Within r2SCAN+rVV10, amorphous Sb27Ga17Ge6Te50 (remark: a learned potential made the glass; this method failed its lab check; its conductivities tend to be low) is found to have a Allen-Feldman thermal conductivity at 300 K of 0.148 W/(m K) and a thermal diffusivity at 300 K of 0.122 mm²/s.
Within r2SCAN+rVV10, a-Te-Se-Ge (32 at.% Se and 22 at.% Ge, balance Te) (remark: a learned potential made the glass) is found to have a mean Born charge (Ge) of 2.40 e, a mean Born charge (Se) of -1.51 e and a mean Born charge (Te) of -0.08 e.
Within r2SCAN+rVV10, a-Se-In-Si (19 at.% In and 17 at.% Si, balance Se) (remark: a learned potential made the glass) is found to have an electronic dielectric constant of 5.82 and a static dielectric constant of 10.8.
amorphous Hf80Ta15Zr5 oxide was studied in r2SCAN+rVV10 (remark: a learned potential made the glass), where its harmonic heat capacity (100 K) equals 0.117 J/(g K), its harmonic heat capacity (150 K) equals 0.174 J/(g K), its harmonic heat capacity (200 K) equals 0.219 J/(g K), its harmonic heat capacity (250 K) equals 0.253 J/(g K), its harmonic heat capacity (300 K) equals 0.278 J/(g K) and its harmonic heat capacity (400 K) equals 0.310 J/(g K).